Within revTPSS, PtLaSr2 in P4/nmm is found to have a net magnetization of 0.00 μB/atom.
Within r2SCAN, TbSrF5 in P2_1/c is found to have a mass density of 5.94 g/cc and a signed distance to the hull of all other phases (positive above) of 31 meV atom⁻¹.